Calculated properties

compound & symmetry & case & theory & remark & lowest optical phonon at the zone centre (negative if imaginary) [cm⁻¹] \\
\hline
As$_2$SeTe$_2$ & R$\bar{3}$m, No. 166 & - & PET-MAD-S 1.6+D3(BJ) (machine-learned potential) & - & 36.24 \\
Cu$_2$InNi$_2$Sn & P$\bar{6}$m2, No. 187 & - & PET-OMat-S (machine-learned potential) & - & 14.37 \\
Co$_5$Cu$_2$Pd & R3m, No. 160 & - & SevenNet-l3i5 (machine-learned potential) & - & 43.59 \\
Hf$_2$NTi & Cmmm, No. 65 & - & PBEsol & - & 118.2 \\
Ba$_4$NiPdSr$_6$ & Pmmm, No. 47 & - & MACE-MPA-0 (machine-learned potential) & - & 16.87 \\
IrCuO4 & Cmmm & - & PBEsol & doubtful & 63.64 \\
Ni$_3$Ru$_2$ & Immm, No. 71 & - & PET-OMat-S (machine-learned potential) & - & 113.2 \\
TlY$_3$ & Pm$\bar{3}$m, No. 221 & +1.5% biaxial strain in the (111) plane, other dimensions held & PBEsol & - & 79.36 \\